Within rev-vdW-DF2, trigonal Hg2Cd2STe3 in P3m1 (biaxially strained by +0.5% in the (0001) plane) is found to have a strain energy of 0.330 meV atom⁻¹ and a mean in-plane stress σ∥ (positive = tensile) of 0.328 GPa.